monoclinic hafnium dioxide (P21/c), Si dopant on a Hf site complexed with a Li interstitial (Si_Hf–Li_i), 0 charge state, S = 1/2, symmetry close to C1 / DD-PBE0 on HSE06 geometries (remark: this charge is never the stable one) / summed spin population Σρ(Hf) 0.03 electrons / summed spin population Σρ(Li) 0.12 electrons / summed spin population Σρ(O) 0.32 electrons / summed spin population Σρ(Si) 0.53 electrons